Computed values

Compound & System & Method & Remark & Result \\
\hline
gaseous Fe(CO)2 & name: dicarbonyliron & B2GP-PLYP-D3(BJ)//ωB97X-D3(BJ) & not checked against measurements; spin-contaminated & VIE 6.94 eV \\
gaseous HfCl4(OMe2) & name: tetrachloro(dimethyl ether)hafnium & ωB97M-V//ωB97X-D3(BJ) & not checked against measurements & VIE 10.96 eV; adiabatic ionisation energy 9.82 eV; EA (vertical) 0.36 eV; AEA 0.75 eV; anion vertical electron detachment energy (VEDE) 1.55 eV \\
gaseous CoCl(CO)2 & name: dicarbonylchlorocobalt & B2GP-PLYP-D3(BJ)//ωB97X-D3(BJ) & not checked against measurements & VIE 9.44 eV; adiabatic ionisation energy 8.99 eV; EA (vertical) 0.80 eV; AEA 1.46 eV; anion vertical electron detachment energy (VEDE) 1.63 eV \\
gaseous SiMeI & name: iodo(methyl)silicon & PBE0-D3(BJ)//ωB97X-D3(BJ) & not checked against measurements & VIE 8.47 eV; adiabatic ionisation energy 8.11 eV; EA (vertical) 1.09 eV; AEA 1.29 eV; anion vertical electron detachment energy (VEDE) 1.39 eV \\